When C4H7N3O2S [P2/c] is calculated with r2SCAN+rVV10, the hole mass (along b) is 2.8 m_e.
When the 121Sb Mössbauer spectrum of Ag6Au2Sb [Immm] is calculated with r²SCAN, the isomer shift against InSb (Sb) is -2.16 mm/s.